First-principles data

InTi$_{2}$N MAX phase by HSE06 (remark: doubtful: it includes the strain energy of another functional's geometry) => E$_{f}$ -1.16 eV/atom
Ni$_{2}$Co in #139, +0.5% biaxial strain in the (001) plane by EAM (force field) (remark: without LO-TO splitting) => ω$_{max}$(Γ) 263 cm⁻¹
ordered In$_{0.4}$Al$_{0.6}$N in #160 by r2SCAN => E$_{f}$ -0.88 eV/atom
Al$_{3}$FeTiZr in #160 by EAM (force field) (remark: doubtful: it relaxed to a cell whose proportions differ from the given one's by over 8%) => Hill shear modulus 40.44 GPa, Young's modulus (Voigt–Reuss–Hill average) 108.6 GPa, C$_{11}$ 189.1 GPa, C$_{12}$ 97.28 GPa, C$_{13}$ 83.29 GPa, C$_{33}$ 143.3 GPa